First-principles data

La₂OSe₂ in P2₁/c, at 300 K by r2SCAN → median free path (heat carriers) 31 nm, median speed (heat carriers) 2.1 km/s, median lifetime (heat carriers) 13 ps
MnTiTeO₆ in P3̄1c, at 600 K by r²SCAN+U → median free path (heat carriers) 10 nm, median speed (heat carriers) 3.2 km/s, median lifetime (heat carriers) 3.3 ps
Sr₃Cr(BO₃)₃ in R3̄, at 600 K by r²SCAN+U → median free path (heat carriers) 14 nm, median speed (heat carriers) 3.3 km/s, median lifetime (heat carriers) 3.9 ps
Sr₄Mn₃O₁₀ in Cmce, at 600 K by r²SCAN+U → median free path (heat carriers) 2.0 nm, median speed (heat carriers) 2.7 km/s, median lifetime (heat carriers) 0.80 ps
La2MnCuAs2O2 in P-4m2, at 300 K by r2SCAN → median free path (heat carriers) 24 nm, median speed (heat carriers) 2.3 km/s, median lifetime (heat carriers) 12 ps
high-pressure clinoenstatite (MgSiO3) in C2/c, at 600 K by r2SCAN → median free path (heat carriers) 13 nm, median speed (heat carriers) 4.7 km/s, median lifetime (heat carriers) 2.5 ps
Tl₄Ce₃YS₈ in R3̄m, at 300 K by r²SCAN+rVV10 → median free path (heat carriers) 10 nm, median speed (heat carriers) 1.6 km/s, median lifetime (heat carriers) 5.4 ps
CaMn₂Bi₂ in P3̄m1, at 300 K by r²SCAN+rVV10 → median free path (heat carriers) 33 nm, median speed (heat carriers) 1.4 km/s, median lifetime (heat carriers) 23 ps